When Cr(Si) in β-Si₃N₄ [P6₃/m, no. 176] (charge -2, spin 2, about Cs symmetry, nucleus: N with 2 Si at 1.66 Å and 1 Cr at 1.96 Å, 1.96 Å from the atom with the most spin) is calculated with DD-PBE0 on HSE06 geometries (remark: the sign means little, as η is near 1), the ¹⁴N nuclear quadrupole coupling constant is -1.42 MHz.